Computed values

Q: What does DFT (r2SCAN) give for Ta5Fe [Cmmm] (spins alternating (010) planes)?
A: The ρ_calc is 15.74 g/cm³ and the nearest-neighbor distance averaged over all atoms is 2.731 Å.

Q: What does DFT-PBEsol give for KScRu2O6 [P4/mmm]?
A: The ρ_calc is 5.600 g/cm³, the nearest-neighbor distance averaged over all atoms is 2.059 Å, the unit-cell parameter a is 3.908 Å, the lattice parameter c is 7.421 Å and the average distance from the Sc site to its 12 nearest neighbors is 2.560 Å.